DFT results

[r2SCAN meta-GGA] a-InGaZnO4 at a low density of 4.75 g/cm³, O atom (bonded to 3 In and 1 Zn; 3.02 Å from the defect) at an O vacancy holding one H (charge +1; as H on metal; the missing O was bonded to 1 In, 1 Ga and 1 Zn; nearest metals In at 2.0 Å, Zn at 2.0 Å, Ga at 3.4 Å, In at 3.6 Å and Zn at 4.1 Å) (remark: not checked against measurements; a learned potential made the glass; without the cell's charged background, about 0.2 eV higher per unit of positive charge; with the core hole its sign may differ): initial-state O 1s binding-energy shift (relative to its element's mean in the defect-free film) = 0.00 eV, initial-state O 1s binding-energy shift (relative to the same atom without the defect) = 0.00 eV